non-crystalline In–Ga–Zn oxide with [In]:[Ga]:[Zn] = 5:1:6, O atom (bonded to 1 In and 3 Zn; 3.17 Å from the defect) at interstitial H (charge -1; as H on metal; nearest metals Zn at 1.7 Å, Zn at 1.9 Å, In at 2.3 Å, Zn at 2.5 Å and Zn at 3.1 Å) / HSE06 on r2SCAN geometries (remark: such values missed their lab check; a learned potential made the glass; usually not the lowest form at this charge; includes a lasting rearrangement of the glass) / quadrupole coupling C_Q of ¹⁷O -1.59 MHz
amorphous In-Ga-Zn oxide (In:Ga:Zn = 2:1:2), O atom (bonded to 3 In and 1 Zn at 2.02 to 2.31 Å), defect-free, quenched sample 6 / HSE06 on r2SCAN geometries (remark: such values missed their lab check; a learned potential made the glass) / quadrupole coupling C_Q of ¹⁷O -2.61 MHz
Ir(CH2CHCH2)(CO)3* → Ir(CO)3* + CH2CHCH2* on NH/Ir(211) (NH precoverage = 7.7 nm⁻²), A = 1.82 nm² / rev-vdW-DF2 (remark: the barrier may be far too high, as the path may not begin at the reactant's lowest pose) / Ir-C distance in the transition state (breaking bond) 2.53 Å / magnitude of the transition state's imaginary frequency (rigid slab) 105 cm-1 / net Bader charge on the adsorbate in the transition state -0.79 e / zero-point correction to the forward barrier -0.04 eV
non-crystalline In–Ga–Zn oxide with [In]:[Ga]:[Zn] = 1:4:1, Ga atom (bonded to 4 O; 3.03 Å from the defect) at an O vacancy holding one H (charge +1; as H on metal; the missing O was bonded to 1 In and 2 Ga; nearest metals Ga at 2.0 Å, In at 2.1 Å, Ga at 2.2 Å, Ga at 3.1 Å and In at 3.6 Å) / HSE06 on r2SCAN geometries (remark: such values missed their lab check; a learned potential made the glass; the sign means little, as η is near 1) / quadrupole coupling C_Q of ⁷¹Ga -14.7 MHz
Ru(0001) surface with a 1/4 ML p(2×2) oxygen adlayer in hcp hollow sites, Hf atom (bonded to 4 N, and to O of the surface) of intact adsorbed Hf(NEt2)4, coverage 0.57 × 10¹⁴ cm⁻² / r2SCAN ΔSCF on r2SCAN+rVV10 geometries (remark: not checked against measurements; less sure for a transition metal in a compound) / core-level Hf 4f7/2 binding-energy shift (relative to Hf bonded to 4 N in gaseous Hf(NEt2)4, after adding the adsorbate-free surface's work function) 0.40 eV / initial-state part of the Hf 4f7/2 shift (relative to Hf bonded to 4 N in gaseous Hf(NEt2)4, after adding the adsorbate-free surface's work function) 2.03 eV / final-state (screening) part of the Hf 4f7/2 shift (relative to Hf bonded to 4 N in gaseous Hf(NEt2)4, after adding the adsorbate-free surface's work function) -1.63 eV
reaction Rh(acac)3(g) + 3/2 chd(g) → Rh(s) + 3 Hacac(g) + 3/2 C6H6(g), Hacac: acetylacetone (enol), acac: acetylacetonate, chd: 1,3-cyclohexadiene / RPBE//rev-vdW-DF2 (remark: this method missed its lab check, putting depositions too far uphill) / electronic reaction energy -1.70 eV / reaction free energy with each gas at 1 bar (200 °C) -3.52 eV / reaction free energy with each gas at 1 bar (300 °C) -3.87 eV / reaction free energy with each gas at 1 bar (400 °C) -4.20 eV
w-AlN, Ni-for-Al substitution, charge -1, spin 1, about Cs symmetry, nucleus: Al with 4 N at 1.89 to 1.90 Å, 4.95 Å from the atom with the most spin / r2SCAN on HSE06 geometries (remark: the isotropic part lacks core polarization) / isotropic ²⁷Al hyperfine coupling a 1.96 MHz / axial ²⁷Al hyperfine coupling b (A∥ = a + 2b) 0.36 MHz
cubic Y2O3, Cl-for-O substitution, charge -1, spin 1, about C1 symmetry, nucleus: Y with 5 O at 2.17 to 2.38 Å and 1 Cl at 2.64 Å, 3.96 Å from the atom with the most spin / PBEsol on HSE06 geometries / net spin on the atom (in its Voronoi cell) 0.232 electrons